Crystal, Case, Functional, Remark, Thermodynamic charge-state transition energy (+4/+3) measured from the valence band top of amorphous InGaZnO4 [eV], Thermodynamic charge-state transition energy (+3/+2) measured from the valence band top of amorphous InGaZnO4 [eV]
C on O's site near the interface of amorphous SiO2 on amorphous InGaZnO4 (model 2), "a-SiO2 side of interface 1, d = 1.7 Å", HSE06 hybrid DFT, one site in one model; a metastable level; includes a wider rearrangement of the stack; an unsure charge correction; this method missed its lab check, 1.99, 2.09